DFT results

| compound | space group | system | functional | remark | result |
|---|---|---|---|---|---|
| zirconium silicate | No. 141 | chromium on the zirconium site (CrZr) | DD-RSH-CAM | this charge state isn't settled | distance from the Cr atom to its nearest neighbour, O (charge -2) 2.16 Å; displacement of the Cr atom from the lattice site (charge -2) 0.01 Å; distance from the Cr atom to its nearest neighbour, O (charge -4) 2.14 Å; displacement of the Cr atom from the lattice site (charge -4) 0.04 Å |
| YAG garnet | - | chromium on the yttrium site (CrY) | DFT (r2SCAN) | this charge state isn't settled | distance from the Cr atom to its nearest neighbour, O (charge +3) 1.78 Å; displacement of the Cr atom from the lattice site (charge +3) 0.60 Å |